r2SCAN with semicore states predicts that a Ga atom (bonded to 5 O at 1.86 to 2.02 Å) (the highest in coupling of 3 such) in amorphous indium gallium oxide with an atomic In:Ga ratio of 1:5 (defect-free, melt-quenched sample 7) (remark: such values missed their lab check; a learned potential made the glass) has a ⁷¹Ga QCC (C_Q) of 15.0 MHz.